r2SCAN+U gives Ag$_2$CuMgF$_6$ (P2$_1$/c) a V$_{zz}$(Mg) of 0.67 ×10²¹ V/m², a Mg-site field-gradient asymmetry parameter of 0.11, an absolute value of the nuclear quadrupole coupling constant of magnesium of 3.23 MHz and a highest ν$_{NQR}$(Mg) of 0.966 MHz.